First-principles data

rev-vdW-DF2 predicts that the reaction Hf(NH2)Cp2Cl2* → HfCp2Cl2* + NH2* on Hf/N-terminated HfN(100) has a length of the breaking Hf-N bond in the transition state of 3.23 Å, a transition-state imaginary-mode wavenumber with immobile slab atoms, sign dropped of 56 cm-1, a Bader charge on the adsorbate in the transition state (net) of -1.23 e and a zero-point energy correction to the forward activation energy of 0.09 eV.